Calculated properties

DFT (PBEsol) gives CoFeN₂ (P4̄m2) (under biaxial strain of +0.8% in the (001) plane) a lowest zone-center optical phonon frequency (negative if imaginary) of 128.0 cm⁻¹. SevenNet-l3i5 (machine-learned potential) gives yttrium orthoniobate (YNbO₄) (P2/c) (under biaxial strain of -1% in the (010) plane) a total energy per atom referenced to zero strain of 2.327 meV/atom and an average in-plane stress (σxx + σyy)/2 (tensile > 0) of -2.993 GPa.